{"formula": "second transition state in the aqueous cleavage of the Si-O bond of Si(OH)3-OB(OH)2 (a cluster model of borosilicate glass) by F⁻ with NH4⁺", "case": "3 further explicit waters, etchant at 1 mol/L, its parts already together, associative path; at this point: Si-O breaks", "xc": "B3LYP-D4/C-PCM", "silicon–oxygen separation along the bond to the leaving group [Å]": 2.286, "modulus of the imaginary frequency ωi [cm⁻¹]": 156}
{"formula": "third transition state in the aqueous cleavage of the Si-O bond of Si(OH)2F-OH by water", "case": "3 further explicit waters, in pure water, associative path; at this point: H transfer", "xc": "B3LYP-D4/C-PCM", "silicon–oxygen separation along the bond to the leaving group [Å]": 1.789, "modulus of the imaginary frequency ωi [cm⁻¹]": 270}
{"formula": "second transition state in the aqueous cleavage of the Si-O bond of Si(OH)3-OH by H3PO4", "case": "6 further explicit waters, etchant at 1 mol/L, associative path; at this point: H transfer", "xc": "B3LYP-D4/C-PCM", "silicon–oxygen separation along the bond to the leaving group [Å]": 1.831, "modulus of the imaginary frequency ωi [cm⁻¹]": 520}
{"formula": "first intermediate along the pathway for aqueous Si–O cleavage by HF in SiO2 modeled as the Si(OH)3-OSi(OH)3 cluster", "case": "2 further explicit waters, etchant at 1 mol/L, associative path; at this point: adduct", "xc": "B3LYP-D4/C-PCM", "silicon–oxygen separation along the bond to the leaving group [Å]": 1.697, "internuclear separation R(Si–F) of the new bond [Å]": 1.744, "angle between the newly formed bond and the leaving-group bond [°]": 175}
{"formula": "first transition state in the aqueous cleavage of the Si-O bond of Si(OH)F2-OSi(OH)3 (a cluster model of SiO2) by HF with H3PO4", "case": "3 further explicit waters, etchant at 1 mol/L, its parts already together, associative path; at this point: Si-F forms and H transfer", "xc": "B3LYP-D4/C-PCM", "silicon–oxygen separation along the bond to the leaving group [Å]": 1.614, "modulus of the imaginary frequency ωi [cm⁻¹]": 324, "Si-F distance (forming bond) [Å]": 2.209, "bond angle between the attacking and departing groups [°]": 84}
{"formula": "the first transition state in the aqueous cleavage of the Si-O bond of Si(OH)2-O in the ring Si(OH)2O(SiH2O) (a cluster model of strained SiO2) by HF with HCl", "case": "3 further explicit waters, etchant at 1 mol/L, its parts already together, associative path; at this point: Si-F forms", "xc": "B3LYP-D4/C-PCM", "silicon–oxygen separation along the bond to the leaving group [Å]": 1.684, "modulus of the imaginary frequency ωi [cm⁻¹]": 100, "Si-F distance (forming bond) [Å]": 2.518, "bond angle between the attacking and departing groups [°]": 170}
{"formula": "second transition state in the aqueous cleavage of the Si-O bond of SiF3-OAl(OH)3⁻ (a cluster model of a silicate of Al) by water (helped by H3PO4)", "case": "3 further explicit waters, etchant at 1 mol/L, associative path; at this point: 2 H transfers", "xc": "B3LYP-D4/C-PCM", "silicon–oxygen separation along the bond to the leaving group [Å]": 1.666, "modulus of the imaginary frequency ωi [cm⁻¹]": 510}
{"formula": "the second transition state in the aqueous cleavage of the Si-O bond of SiF3-OSiH3 (a cluster model of SiO2) by HF", "case": "1 further explicit water, etchant at 1 mol/L, associative path; at this point: H transfer", "xc": "B3LYP-D4/C-PCM", "silicon–oxygen separation along the bond to the leaving group [Å]": 1.706, "modulus of the imaginary frequency ωi [cm⁻¹]": 263}